cubic Ag2CuSn (F-43m) by DFT-r2SCAN → avg. Bader vol. (Ag) 17.5 Å3, avg. Bader vol. (Cu) 14.3 Å3, avg. Bader vol. (Sn) 20.4 Å3
triclinic Zr2ON2 (P1) by DFT-r2SCAN → avg. Bader vol. (Zr) 10.9 Å3, avg. Bader vol. (O) 13.5 Å3, avg. Bader vol. (N) 14.9 Å3
Ba7Al4Sb9 (Pmmn) by r2SCAN+rVV10 → avg. Bader vol. (Ba) 30.3 Å3, avg. Bader vol. (Al) 10.9 Å3, avg. Bader vol. (Sb) 50.1 Å3
monoclinic SrMg3Ga2 (C2/m) by DFT-r2SCAN → avg. Bader vol. (Sr) 22.0 Å3, avg. Bader vol. (Mg) 9.7 Å3, avg. Bader vol. (Ga) 46.8 Å3
monoclinic Sr6Pd2PtN (P21/c) by DFT-r2SCAN → avg. Bader vol. (Sr) 22.4 Å3, avg. Bader vol. (Pd) 47.0 Å3, avg. Bader vol. (Pt) 44.1 Å3, avg. Bader vol. (N) 22.9 Å3
tetragonal BaFe4Sb2O12 (I4/m) by r2SCAN+U → avg. Bader vol. (Ba) 26.6 Å3, avg. Bader vol. (Fe) 7.6 Å3, avg. Bader vol. (Sb) 9.0 Å3, avg. Bader vol. (O) 13.5 Å3
SrY2Te4 (Pnma) by r2SCAN+rVV10 → avg. Bader vol. (Sr) 21.0 Å3, avg. Bader vol. (Y) 16.4 Å3, avg. Bader vol. (Te) 46.3 Å3
La2Mg4IrPd (Amm2) by DFT-r2SCAN → avg. Bader vol. (La) 26.2 Å3, avg. Bader vol. (Mg) 12.3 Å3, avg. Bader vol. (Ir) 44.7 Å3, avg. Bader vol. (Pd) 40.2 Å3